Simulation summary

r²SCAN with HSE06 band edges gives a Pt_Al center in YAl3N4 (Cm, monoclinic) (ordered-alloy cell, site 2a, N coordination number 4, mean interatomic distance to these N atoms 1.95 Å) (remark: spin-orbit coupling matters here, and is left out; less sure for a partly filled d or f shell; an unsure finite-size correction; the host's gap may be too narrow) an E(2+/3+) - E_VBM of 0.65 eV and an E_CBM - E(2+/3+) of 3.06 eV.

DD-RSH-CAM predicts that a Ta_i center in Al7BN8 (Cm, monoclinic) (ordered alloy) (remark: a lower state may be missing; the guest may have taken a host atom's site; spin-orbit coupling matters here, and is left out; less sure for a partly filled d or f shell; this method missed its lab check) has an E(2+/3+) - E_VBM of 3.09 eV, an E_CBM - E(2+/3+) of 2.81 eV, an E(0/2+) - E_VBM of 3.47 eV and an E_CBM - E(0/2+) of 2.42 eV.

r2SCAN meta-GGA predicts that an Au_Zr center in monoclinic ZrO2 (P2_1/c, monoclinic) (M_tot = 1 μ_B at q = +2, M_tot = 0 μ_B at q = +1, metastable state at q = +1) (remark: one charge would lose its carrier to a band; the host itself traps this carrier about as well; this method missed its lab check) has an E(+/2+) - E_VBM of -0.23 eV and an E_CBM - E(+/2+) of 4.39 eV.

DD-RSH-CAM gives a Si_Zn center in MgZnSe2 (P-4m2, tetragonal) (ordered alloy) an E(0/2+) - E_VBM of 2.41 eV and an E_CBM - E(0/2+) of 1.34 eV.

r²SCAN with HSE06 band edges + a hydrogenic model with r²SCAN's band mass predicts that a Be_Al center in InAl3As4 (P-43m, cubic) (ordered alloy) (remark: this method missed its lab check) has an E(−/0) - E_VBM of 0.09 eV and an E_CBM - E(−/0) of 2.06 eV.

HSE06 hybrid DFT predicts that a Cd_Ta center in orthorhombic SrBi2Ta2O9 (Cmc2_1, orthorhombic) (remark: a charge may not be stable; the carriers may be the host's own; the host's gap is unsure) has an E(+/2+) - E_VBM of 0.47 eV and an E_CBM - E(+/2+) of 3.29 eV.

HSE06 hybrid DFT gives a Mo_Si center in Si2CN4 (Aea2, orthorhombic) (remark: less sure for a partly filled d or f shell; the host's gap may be too narrow) an E(+/2+) - E_VBM of 0.80 eV, an E_CBM - E(+/2+) of 4.98 eV, an E(0/+) - E_VBM of 2.01 eV, an E_CBM - E(0/+) of 3.77 eV, an E(−/0) - E_VBM of 3.73 eV and an E_CBM - E(−/0) of 2.05 eV.

HISS predicts that the Ti_In–Vac_O pair in cubic In2O3 (In site type: 6 × O at mean 2.19 Å, spin polarization 1 μB at q = +2 and 0 μB at q = +1, metastable minimum used for q = +1) (remark: a lower state was found; one charge is never the lowest (negative U); the pair isn't bound at some charges; this method missed its lab check) has an E(+/2+) - E_VBM of 3.18 eV and an E_CBM - E(+/2+) of 0.36 eV.

HSE06 hybrid DFT gives a Pd_i center in HfZrO4 (P2_1, monoclinic) (ordered alloy) (remark: a lower state may be missing; less sure for a partly filled d or f shell; a charge may not be stable; the host's gap may be too narrow; the guest may have taken a host atom's site; this method missed its lab check) an E(3−/2−) - E_VBM of 5.16 eV and an E_CBM - E(3−/2−) of 0.58 eV.

HISS predicts that an Ag_Mg center in periclase (MgO) (total spin moment of 2 μB in the +1 charge state and 1 μB in the 0 charge state) (remark: this method missed its lab check) has an E(0/+) - E_VBM of 2.02 eV and an E_CBM - E(0/+) of 5.79 eV.

HSE06 + a hydrogenic model with r²SCAN's band mass predicts that an Al_Mg center in MgZn7Se8 (F-43m, cubic) (ordered alloy) (remark: the host's gap may be too narrow; this method missed its lab check) has an E(0/+) - E_VBM of 2.47 eV and an E_CBM - E(0/+) of 0.02 eV.

DD-RSH-CAM gives a P_i center in rhombohedral Bi2Se3 (remark: a lower state may be missing; spin-orbit coupling matters here, and is left out; a charge may not be stable; an unsure finite-size correction; this method missed its lab check) an E(3+/5+) - E_VBM of 0.15 eV and an E_CBM - E(3+/5+) of 0.59 eV.

DD-r²SCAN predicts that the Sr_Hf–Li_i pair in monoclinic HfO2 (total spin moment of 1 μB in the +2 charge state and 0 μB in the +1 charge state) (remark: the host itself traps this carrier about as well) has an E(+/2+) - E_VBM of 0.80 eV and an E_CBM - E(+/2+) of 5.78 eV.

HSE06 hybrid DFT gives As on Se's site in free-standing monolayer 1T-SnSe2 (remark: the defect holds the carrier little better than the perfect sheet does; the same atoms are lower as another defect; such values missed their lab check) an E(+/2+) - E_VBM of -0.37 eV, an E_CBM - E(+/2+) of 1.89 eV and a (+2/+1) charge transition level relative to the vacuum level of -6.95 eV.

HSE06 hybrid DFT predicts that the in-layer W interstitial in free-standing WSi2N4 monolayer (remark: such values missed their lab check) has an E(+/2+) - E_VBM of -0.37 eV, an E_CBM - E(+/2+) of 3.01 eV, a (+2/+1) charge transition level relative to the vacuum level of -5.85 eV, an E(2−/−) - E_VBM of 2.96 eV, an E_CBM - E(2−/−) of -0.32 eV and a (-1/-2) charge transition level relative to the vacuum level of -2.53 eV.

HSE06 hybrid DFT gives S on O's site in α-quartz GeO2 (P3121) (net spin 1 μB at charge +1 and 0 μB at charge 0) (remark: the same atoms are lower as another defect) an E(0/+) - E_VBM of 1.57 eV and an E_CBM - E(0/+) of 4.01 eV.

r2SCAN meta-GGA gives a vanadium-on-Si substitution in sinoite (Si2N2O) (total spin moment of 0 μB in the +1 charge state and 1 μB in the 0 charge state) (remark: this method missed its lab check) an E(0/+) - E_VBM of 1.39 eV and an E_CBM - E(0/+) of 4.24 eV.

DD-RSH-CAM gives Pt on Sb's site in orthorhombic Sb2Se3 (Pnma) (on the 4c site with 6 Se neighbours at a mean 2.95 Å) (remark: spin-orbit coupling matters here, and is left out; less sure for a partly filled d or f shell; a charge may not be stable) an E(−/3+) - E_VBM of 0.30 eV, an E_CBM - E(−/3+) of 1.07 eV, an E(3−/−) - E_VBM of 1.23 eV and an E_CBM - E(3−/−) of 0.14 eV.

HISS gives the Se_Si–Sn_Si pair in Si-I (total spin moment of 1 μB in the +1 charge state and 0 μB in the 0 charge state) (remark: this method missed its lab check) an E(0/+) - E_VBM of 1.23 eV and an E_CBM - E(0/+) of 0.19 eV.

HSE06 hybrid DFT gives the Be_B–Vac_B pair in cubic BAs (energetically preferred configuration in each charge state) (remark: the spin is unsure; the pair may not be bound; not checked against measurements) an E(2−/−) - E_VBM of 1.06 eV, a pressure coefficient of the energy separation from the VBM up to the (-1/-2) level of -3 meV/GPa and a rate of change with pressure of E_C − E_T for the (-1/-2) level of -4 meV/GPa.

r2SCAN meta-GGA gives a Pd_Ga center in 3C-GaP (total spin moment of 2 μB in the -1 charge state and 1 μB in the -2 charge state) (remark: the spin is unsure; this method missed its lab check) an E(2−/−) - E_VBM of 1.20 eV and an E_CBM - E(2−/−) of 0.65 eV.

DD-RSH-CAM gives a Pt_Si center in zircon (ZrSiO4) (remark: spin-orbit coupling matters here, and is left out; less sure for a partly filled d or f shell) an E(2−/−) - E_VBM of 4.84 eV, an E_CBM - E(2−/−) of 3.16 eV, an E(3−/2−) - E_VBM of 5.90 eV, an E_CBM - E(3−/2−) of 2.10 eV, an E(4−/3−) - E_VBM of 6.37 eV and an E_CBM - E(4−/3−) of 1.63 eV.

HSE06 hybrid DFT gives a C_i center in inverse spinel Zn2SnO4 (P4_122, tetragonal) (remark: a lower state may be missing; the host's gap may be too narrow; this method missed its lab check) an E(2+/4+) - E_VBM of 2.17 eV, an E_CBM - E(2+/4+) of 1.14 eV, an E(0/2+) - E_VBM of 3.05 eV and an E_CBM - E(0/2+) of 0.26 eV.

r²SCAN+rVV10 with HSE06 band edges gives a Pd_Ge center in orthorhombic GeSe (remark: less sure for a partly filled d or f shell; a charge may not be stable) an E(−/0) - E_VBM of 0.56 eV, an E_CBM - E(−/0) of 0.80 eV, an E(2−/−) - E_VBM of 0.72 eV and an E_CBM - E(2−/−) of 0.64 eV.